Calculated properties

- As$_{2}$Mg$_{2}$Sr [No. 164], (10$\bar{1}$1) surface, slab thickness = 16.9 Å: HSE surface energy per unit area 0.52 J/m²
- C$_{2}$N$_{3}$Nb$_{2}$Ta$_{3}$ [No. 156], substitutional Hf on the Ta site (Hf$_{Ta}$) (site 1 of 3), on 1 of 12 sublattice sites: r²SCAN (remark: doubtful) substitution energy 0.27 eV
- GaIn$_{6}$ [No. 12]: HISS mean density of states in a window of roughly ±0.4 eV centred on E$_{F}$ 0.332 states/eV per atom
- In$_{4}$P$_{3}$Sb [No. 160], (11$\bar{2}$0) surface, slab thickness = 6.4 Å: DFT-LDA electron affinity χ 4.73 eV
- wolframite-type MgMoO4 [P2/c], (001) surface, 4.9 Å film: r²SCAN surface energy per unit area 0.74 J/m²
- F$_{6}$MgPd [No. 148], (10$\bar{1}$0) surface, slab thickness = 5.8 Å: r²SCAN WF 9.68 eV
- NiO$_{3}$Pt [No. 148]: GGA-PBEsol (remark: not the ground state) magnetic moment per atom 0.40 Bohr magnetons per atom
- IrNiScY [No. 216], (110) surface, slab thickness = 11.6 Å: HSE (remark: doubtful: it includes the strain energy of another functional's geometry) surface energy per unit area 1.34 J/m²
- HfIr$_{2}$Zn [No. 225], substitutional Al on the Zn site (Al$_{Zn}$), on 1 of 8 sublattice sites: SOGGA (remark: doubtful) mean density of states in a window of roughly ±0.4 eV centred on E$_{F}$ 0.394 states/eV per atom
- weberite-type Ag₂CoAlF₇, Cl substituting for F (next to 2 Co), 1 in 28: HSE cell parameter a 7.463 Å, unit cell dimension b 10.17 Å, lattice parameter c 7.686 Å, average distance from the impurity site to the 2 nearest atoms 2.445 Å, ΔV/V (per-atom volumes) 1.764 %
- YTaO4 [I41md], (110) surface, 9.8 Å film: HSE electron affinity χ 2.75 eV
- CdCsLiO$_{2}$ [No. 12]: SevenNet-l3i5 (machine-learned potential) G$_{VRH}$ 16.67 GPa, Young's modulus E in the Hill approximation 43.77 GPa, Poisson's ratio from the Hill-averaged bulk and shear moduli 0.312, polycrystalline longitudinal sound velocity 3.457 km s⁻¹, transverse elastic wave velocity in the polycrystal 1.805 km s⁻¹, elastic Debye temperature θ$_{D}$ 227.5 K
- trirutile-type magnesium ditantalate, substitutional Mn on the Mg site (Mn$_{Mg}$), on 1 of 4 sublattice sites: GGA-PBEsol net spin magnetisation per cell 5 Bohr magnetons
- Cu3Au-type Ni$_{3}$Pt, (311) surface, slab thickness = 5.4 Å: HSE calculated VBM–CBM gap 0.00 eV
- Al$_{4}$NbRu$_{5}$ [No. 123], (110) surface, slab thickness = 4.3 Å: HSE mean density of states in a window of roughly ±0.2 eV centred on E$_{F}$ 0.658 states/eV per atom
- NiNbP2 [P63/mmc], (10-10) surface, 11.6 Å film: PET-OMat-S (machine-learned potential) surface energy per unit area 1.63 J/m²
- Mn$_{4}$RuW [No. 216]: r2SCAN+rVV10 (remark: doubtful: the average over energy may be far from the value at the Fermi level itself, and can even change the other way) mean density of states in a window of roughly ±0.4 eV centred on E$_{F}$ 1.189 states/eV per atom
- Sc5GaTe4 [I4/m], (100) surface, 9.1 Å film: mBEEF WF 3.41 eV
- GeHf$_{2}$O$_{8}$Sn [No. 47], neutral O vacancy (V$_{O}$) (site 1 of 6), 24-atom supercell, elemental reference states: GGA-PBEsol ΔE$_{f}$ 4.10 eV
- B2 ruthenium monoaluminide [No. 221]: PBEsol+DMFT largest local d moment surviving at long times in the paramagnet 0.119 Bohr magnetons, largest instantaneous d-shell magnetic moment 1.410 Bohr magnetons
- Al$_{3}$Hf$_{2}$NiRh$_{2}$Ti [No. 38], substitutional Ge on the Al site (Ge$_{Al}$) (10-fold site), on 1 of 9 sublattice sites: r²SCAN cell parameter a 3.210 Å, unit cell dimension b 12.35 Å, lattice parameter c 7.155 Å, average distance from the impurity site to the 2 nearest atoms 2.368 Å, ΔV/V (per-atom volumes) -0.154 %
- Pt$_{2}$Si$_{3}$ [No. 194], substitutional Au on the Pt site (Au$_{Pt}$), on 1 of 16 sublattice sites: r2SCAN+rVV10 substitution energy 1.93 eV
- HfPt$_{2}$Si$_{2}$ [No. 139]: vdW-DF-C09 mean density of states in a window of roughly ±0.2 eV centred on E$_{F}$ 0.554 states/eV per atom
- Zr2FePd [P4/mmm], (110) surface, 6.8 Å film: GGA-PBEsol mean density of states in a window of roughly ±0.2 eV centred on E$_{F}$ 0.714 states/eV per atom, degree of spin polarisation around E$_{F}$ -1.00 %, maximum atom-resolved spin moment 0.180 Bohr magnetons